{"formula": "P on Si's site with added H near the interface of HfO2/SiO2 on Si(001)", "case": "in the silicon, 3.1 Å away from interface 1 with SiO2, top (001) face", "xc": "DFT-HSE06", "remark": "one site in one model; the passivant doesn't stay bonded at the defect; not checked against measurements", "H binding energy for a Fermi level at the top of the Si valence band, measured from interstitial H lying 6.5 Å into the Si (positive means bound) [eV]": -0.34, "E_bind w.r.t. interstitial H lying 6.5 Å into the Si (mid-gap Fermi energy in Si, positive for exothermic binding) [eV]": 0.49, "H binding energy referenced to an interstitial site 6.5 Å inside the Si (Fermi energy at the CBM of Si, positive if favorable) [eV]": 0.94}